Compound  Case  Functional  Normal kinetic energy of the departing fragment at 112.3 fs [eV]  Normal kinetic energy of the departing fragment at 137.8 fs [eV]  Normal kinetic energy of the departing fragment at 166.3 fs [eV]  Normal kinetic energy of the departing fragment at 200.8 fs [eV]  Normal kinetic energy of the departing fragment at 239.8 fs [eV]
rearranged form of bare monoclinic HfO2(001), then modified (added HCl: 0.9 per nm²)  recoil ejection of HfCl from the surface, outward-normal kick to the whole HfCl group incl. shared ligands, 5 Hf-O and 1 Cl-Hf bonds to the surface, Hf 1.97 Å below the highest atom, 1.06 nm² cell, 0 K, one trajectory, 18.75 eV recoil, departing fragment = kicked atoms plus ligands that stayed on them, minus any that broke away  r²SCAN molecular dynamics  5.22  3.54  2.77  2.07  1.39